Calculated properties

compound  symmetry  case  theory  remark  ⁹¹Zr principal hyperfine coupling constant of smallest magnitude [MHz]  intermediate-magnitude principal value of the ⁹¹Zr hyperfine tensor [MHz]  A(⁹¹Zr) principal value (largest in magnitude) [MHz]
ordered Hf0.5Zr0.5O2  Pc  defect pair of a F-for-O substitution and a La-for-Hf substitution, polar orthorhombic phase, Hf and Zr in alternate (001) planes, charge -1, spin 1/2, on the O site with 1 Hf and 2 Zr at a mean 2.11 Å, about C1 symmetry, nucleus: Zr with 7 O at 2.07 to 2.21 Å, 3.31 Å from the atom with the most spin  HSE06  hardly checked against measurements for such a metal; much of the isotropic part may be the PAW potential's error; the isotropic part is numerically unsure by about 3 MHz; the orbital term is left out, and may be large; the isotropic part lacks core polarization  9.90  17.7  21.0
monoclinic zirconium dioxide  -  Mo-for-Zr substitution, charge +1, spin 1/2, about C1 symmetry, nucleus: Zr with 7 O at 2.05 to 2.27 Å, 3.43 Å from the atom with the most spin  HSE06  hardly checked against measurements for such a metal; the isotropic part is numerically unsure by about 3 MHz; the isotropic part lacks core polarization  -14.0  -14.8  -18.4
zirconium orthosilicate  I41/amd  defect pair of an O vacancy defect and an O vacancy defect, charge -3, spin 1/2, about C1 symmetry, nucleus: Zr with 6 O at 2.20 to 2.68 Å and 1 Zr at 3.09 Å, with the most spin  HSE06  hardly checked against measurements for such a metal; much of the isotropic part may be the PAW potential's error; the isotropic part is numerically unsure by about 3 MHz; the orbital term is left out, and may be large; the isotropic part lacks core polarization  59.6  63.2  106